Computed values

DFT-PBEsol gives trigonal TlSbTeO6 in P312, trigonal (+2% equibiaxial strain in (0001), other strain components zero) a static k value of 12.6. r2SCAN+D4 predicts that Rb3CdH5 in I4/mcm has a static k value of 7.6. DFT (r2SCAN) gives cubic LiBC4N4 in P-43m, cubic a static k value of 2.7. DFT-PBEsol gives SnSiS4 in I-4 a static k value of 9.1.